DFT results

With r²SCAN+D3(BJ), we obtain for Ge2O3H2 in R-3 a volume of 13 A^3/atom.

With MACE-MPA-0 (machine-learned potential), we obtain for W3AlC2 in P63/mmc (+1.5% biaxial strain in the (0001) plane) a volume of 12 A^3/atom.

With rev-vdW-DF2, we obtain for InB3N2As2 in Pmm2 a mass per unit volume of 4.646 g/cc, a nearest-neighbor distance averaged over all atoms of 1.671 Å, a lattice parameter a of 3.290 Å, a b lattice parameter of 6.074 Å, a c-axis length of 5.814 Å and an average nearest-neighbor distance at the 2-coordinate In site of 1.984 Å.

With PBE, we obtain for t-zirconium(IV) oxide ([110] axis strained by +2%, remaining dimensions unchanged) a computed band gap of 3.9 eV. In the lab, unstrained ZrO2 (tetragonal, P42/nmc) shows a band gap of 5.8 eV.